Calculated properties

1. the reaction HCOOH* → HCO* + OH* on Rh(211) precovered with 5.6 Cl per nm², 1.07 nm² cell: rev-vdW-DF2 (remark: this method missed its lab check on clean surfaces' barriers; the barrier may be too high, as the path starts above the reactants' lowest state; the layer rearranges into a higher form than its reference, and a lower one may exist) forward activation barrier from the adsorbed reactant 1.00 eV, activation barrier for the back reaction starting from separately adsorbed products 0.68 eV, Ea,app (from the gas-phase reactant) 0.44 eV, change in transition-state energy from the clean surface, with both energies relative to the gas 0.79 eV
2. surface dissociation step Hf(CH3)* + * → Hf(CH2)* + H* on Hf/N-terminated HfN(100): RPBE//rev-vdW-DF2 (remark: the barrier may be too low, as DFT didn't follow the whole path) forward activation barrier from the adsorbed reactant 0.61 eV
3. the reaction SiH3SiH2* → SiH3* + SiH2* on Si-terminated HfSi(210) (axes b < c < a): rev-vdW-DF2 (remark: this method missed its lab check; an adsorbate has partly split) forward activation barrier from the adsorbed reactant 0.79 eV
4. Mo(C6H6)(CO)3* dissociation into Mo(CO)3* and C6H6* on H-precovered Mo(110) (11.4 H/nm²), in-plane cell area 1.75 nm²: RPBE//rev-vdW-DF2 (remark: the surface itself rearranges; only an estimate, as no saddle converged) forward activation barrier from the adsorbed reactant 4.17 eV, Ea,app (from the gas-phase reactant) 2.42 eV
5. HCOOH* → HCOO* + H* on Ir(111) already carrying 7.8 × 10¹⁴ CO/cm², in-plane cell area 1.03 nm²: RPBE//rev-vdW-DF2 (remark: the layer rearranges into a higher form than its reference, and a lower one may exist; the reactant is unbound in this method, so this means little) forward activation barrier from the adsorbed reactant 0.51 eV
6. reaction Ti(CH3CH(CH3)O)2N* → Ti(CH3CH(CH3)O)N* + CH3CH(CH3)O* on N/Ti-terminated TiN(100): rev-vdW-DF2 (remark: this method missed its lab check) forward activation barrier from the adsorbed reactant 1.74 eV
7. surface dissociation step CH3N* + * → CH2N* + H* on Si/Ti-terminated Ti5Si3(0001): rev-vdW-DF2 (remark: this method missed its lab check; the program warned about an electronic state) forward activation barrier from the adsorbed reactant 0.80 eV
8. the reaction cyclo[C(CH2CH3)(SiCl2)CHCHCHCH]* → (EtCp)* + SiCl2* on Ni/Si-terminated NiSi(010) (axes b < a < c): rev-vdW-DF2 (remark: this method missed its lab check) forward activation barrier from the adsorbed reactant 1.14 eV
9. reaction Sc(MeCp)* → Sc* + (MeCp)* on Sc/Si-terminated ScSi(010) (axes c < a < b): RPBE//rev-vdW-DF2 (remark: the saddle has no imaginary mode on a rigid slab; DFT didn't follow the whole path) forward activation barrier from the adsorbed reactant 1.39 eV
10. reaction Ni(CH2CHCH2)(Cp)* → Ni(cyclo[CCHCHCHCH])(CH2CHCH2)* + H* on Al/Ni-terminated NiAl(110) precovered with 4.3 C2H5 per nm², in-plane cell area 0.94 nm²: r2SCAN+rVV10//rev-vdW-DF2 (remark: the same calculation in rev-vdW-DF2 missed its lab check on clean surfaces' barriers; the layer rearranges into a higher form than its reference, and a lower one may exist) forward activation barrier from the adsorbed reactant 0.89 eV, Ea,app (from the gas-phase reactant) 0.23 eV, change in transition-state energy from the clean surface, with both energies relative to the gas 0.21 eV
11. bond cleavage in adsorbed SiBrCl yielding SiCl* + Br* on the Mo/Si termination of tetragonal MoSi2(110): RPBE//rev-vdW-DF2 forward activation barrier from the adsorbed reactant 0.08 eV
12. fragmentation of adsorbed SiI3OH into SiI3 and OH adspecies on Si-terminated Mo5Si3(110): r2SCAN+rVV10//rev-vdW-DF2 (remark: the same calculation in rev-vdW-DF2 missed its lab check; an adsorbed state has a lower form, perhaps behind a barrier; the path may rise further; only an estimate, as no saddle converged) forward activation barrier from the adsorbed reactant 0.27 eV
13. reaction SiH2I2* → SiHI2* + H* on Ni-terminated δ-Ni2Si(100) (axes b < a < c) precovered with 2.9 PF3 per nm², in-plane cell area 1.05 nm²: rev-vdW-DF2 (remark: this method missed its lab check on clean surfaces' barriers; the layer rearranges into a higher form than its reference, and a lower one may exist; a pose with a barely broken bond is lower; an adsorbate has partly split; an adsorbed state may be short-lived; it may split as it lands) forward activation barrier from the adsorbed reactant 0.09 eV
14. CH3C(CH)NC(CH2)NC(CH2)CH3* dissociating to CH3C(CH)NC(CH2)NC(CH2)CH2* + H* on Al/Cu-terminated η2-CuAl(001) (b < c < a): optB88-vdW//rev-vdW-DF2 (remark: the same calculation in rev-vdW-DF2 missed its lab check) forward activation barrier from the adsorbed reactant 1.05 eV
15. surface dissociation step CCHCHCHC* + * → CCHCHCC* + H* on Al/Ru-terminated RuAl(110): RPBE//rev-vdW-DF2 forward activation barrier from the adsorbed reactant 1.50 eV
16. the reaction CO* → C* + O* on Ru/Si-terminated CsCl-type RuSi(110) precovered with 14.4 Si per nm², 0.97 nm² cell: optB88-vdW//rev-vdW-DF2 (remark: the same calculation in rev-vdW-DF2 missed its lab check on clean surfaces' barriers; an adsorbed state may be short-lived; the surface itself rearranges) forward activation barrier from the adsorbed reactant 1.04 eV
17. elementary step Al(CH3)3* → Al(CH3)2* + CH3* on Al3Sc(111) (Al/Sc termination) precovered with 7.7 Br per nm², in-plane cell area 1.16 nm²: RPBE//rev-vdW-DF2 (remark: the reactant is unbound in this method, so this means little) forward activation barrier from the adsorbed reactant 2.82 eV
18. reaction Ru(CH3)Cp(CO)2* → Ru(CH2)Cp(CO)2* + H* on Ru(0001) precovered with 6.3 CH3 per nm², in-plane cell area 1.59 nm²: r2SCAN+rVV10//rev-vdW-DF2 (remark: the same calculation in rev-vdW-DF2 missed its lab check on clean surfaces' barriers; the layer rearranges into a higher form than its reference, and a lower one may exist; the barrier may be too high, as the path starts above the reactants' lowest state; the search may have missed a lower arrangement of the layer) forward activation barrier from the adsorbed reactant 0.70 eV
19. cleavage of Al(CH3)3I* into Al(CH3)3* + I* on a D0₂₃ ZrAl3(110) slab terminated by Al: r2SCAN+rVV10//rev-vdW-DF2 (remark: the same calculation in rev-vdW-DF2 missed its lab check; an adsorbate has partly split; only an estimate, as no saddle converged) forward activation barrier from the adsorbed reactant 0.15 eV
20. dissociation of TiF4* into TiF3* and F* on the Si-terminated C54 TiSi2(111) surface precovered with 17.6 H atoms/nm², in-plane cell area 1.36 nm²: RPBE//rev-vdW-DF2 (remark: the surface itself rearranges; the layer has a lower arrangement that the search missed; the layer rearranges into a higher form than its reference, and a lower one may exist; the search may have missed a lower arrangement of the layer; may include a further rebuilding of the surface; the reactant is unbound in this method, so this means little) forward activation barrier from the adsorbed reactant 1.26 eV
21. reaction Ti(N(CH3)2)2Cl2* → Ti(CH3NCH2)(N(CH3)2)Cl2* + H* on Al-terminated Al3Ti(110) precovered with 2.9 N(CH3)2 per nm², in-plane cell area 1.4 nm²: rev-vdW-DF2 (remark: this method missed its lab check on clean surfaces' barriers; the layer rearranges into a higher form than its reference, and a lower one may exist; the program warned about an electronic state) forward activation barrier from the adsorbed reactant 1.37 eV
22. reaction Cu(hfac)2* → Cu(hfac)* + hfac* on Al-terminated θ-CuAl2(001) precovered with 10.9 H per nm², 1.83 nm² cell, hfac: hexafluoroacetylacetonate: RPBE//rev-vdW-DF2 (remark: the surface itself rearranges; the layer rearranges into a higher form than its reference, and a lower one may exist; it may split as it lands; the saddle has no imaginary mode on a rigid slab) forward activation barrier from the adsorbed reactant 0.07 eV
23. reaction Al(dmap)I* → AlI* + dmap* on Al-terminated Ni2Al3(10-11), dmap: 1-dimethylamino-2-propoxide: r2SCAN+rVV10//rev-vdW-DF2 (remark: the same calculation in rev-vdW-DF2 missed its lab check; DFT didn't follow the whole path) forward activation barrier from the adsorbed reactant 0.99 eV